Calculated properties

Formula; Case; Theory; Remark; net Pt gain per ALD cycle at a substrate temperature of 400 °C [atoms/nm²]; net Si gain per ALD cycle at a substrate temperature of 400 °C [atoms/nm²]
thermal ALD of PtSi on Si-terminated PtSi(011) (axes b < a < c) from Pt(CH3)3Cp, then SiH4, then H2; doses: 10 Pa for 2 s then 100 Pa for 10 s then 100 Pa for 10 s, with 5 s purges; a mean-field microkinetic model on RPBE//rev-vdW-DF2 (worse than guessing on published processes); "this model missed its lab check; the model has no sink for the precursor's carbon, so any that stays limits growth; saturation is unsure, as dense layers rebuild the surface; no growth of PtSi; that may be false, as this functional puts deposition too far uphill"; 0.00; 0.00